First-principles data

DFT-HSE06 gives a free-standing 2D crystal of ScSbSeTe2 (uniaxially strained by -1% along a shortest lattice vector) (remark: doubtful: the k-points may have missed a band edge, or a crossing of bands) a VBM depth below vacuum of 6.20 eV. DFT-r2SCAN gives a free-standing 2D crystal of ZrPtSe2Te2 (remark: doubtful) a VBM depth below vacuum of 5.00 eV.